{"compound": "trigonal gallium aluminum arsenide GaAl2As3", "space_group": "P3m1, trigonal", "system": "-2.4% biaxial strain in the (0001) plane", "method": "DFT-PBEsol", "energy relative to the unstrained cell [meV/atom]": 13.79, "mean in-plane stress, positive in tension [GPa]": -4.121}
{"compound": "tin platinum selenide SnPtSe4", "system": "freestanding sheet, -2% biaxial strain in its plane", "method": "PET-MAD-S 1.6 (machine-learned potential)", "energy relative to the unstrained cell [meV/atom]": 9.244, "mean in-plane stress, positive in tension [N/m]": -1.831}
{"compound": "yuanjiangite (AuSn)", "system": "+1% uniaxial strain along [11-20]", "method": "PET-MAD-S 1.6 (machine-learned potential)", "energy relative to the unstrained cell [meV/atom]": 0.405, "uniaxial stress, positive in tension [GPa]": 0.575}
{"compound": "hexagonal sodium iron nitride NaFeN", "space_group": "P6_3mc, hexagonal", "system": "-0.5% biaxial strain in the (10-10) plane", "method": "PET-OMat-S+D3(BJ) (machine-learned potential)", "energy relative to the unstrained cell [meV/atom]": 0.153, "mean in-plane stress, positive in tension [GPa]": -0.505}
{"compound": "monoclinic titanium iridium silicide Ti3IrSi4", "space_group": "Pm, monoclinic", "system": "+1.6% biaxial strain in the (001) plane, other dimensions held", "method": "PET-OMat-S (machine-learned potential)", "energy relative to the unstrained cell [meV/atom]": 8.198, "mean in-plane stress, positive in tension [GPa]": 5.443}
{"compound": "rhombohedral ordered Sn0.125Si0.875", "space_group": "R3, rhombohedral", "system": "-4.5% biaxial strain in the (11-20) plane, other dimensions held", "method": "DFT-PBEsol", "energy relative to the unstrained cell [meV/atom]": 54.63, "mean in-plane stress, positive in tension [GPa]": -10.71}
{"compound": "BaTiO3", "space_group": "Amm2", "system": "-3% biaxial strain in the (001) plane, other dimensions held", "method": "DFT-PBE", "energy relative to the unstrained cell [meV/atom]": 27.20, "mean in-plane stress, positive in tension [GPa]": -11.86}
{"compound": "hexagonal tin germanide SnGe2", "space_group": "P-6m2, hexagonal", "system": "+2% biaxial strain in the (0001) plane", "method": "GFN1-xTB (tight binding)", "energy relative to the unstrained cell [meV/atom]": 7.508, "mean in-plane stress, positive in tension [GPa]": 2.263}